DFT results

compound & symmetry & theory & DOS within ~0.2 eV of EF [states/eV per atom] & ⟨vF⟩ [10⁵ m/s] \\
\hline
tetragonal Al₂NiRu & P4/mmm, tetragonal & DFT-PBEsol & 0.348 & 5.316 \\